crystal	symmetry	case	theory	remark	result
S8Sn3Ta	P-3m1	arsenic-for-sulfur substitution (site 4 of 4), 1 in 24	BEEF-vdW	doubtful: it includes the strain energy of another functional's geometry	substitution energy 1.96 eV
NbO7Y3	C2221	-	DFT (LDA)	-	theoretical band gap 2.81 eV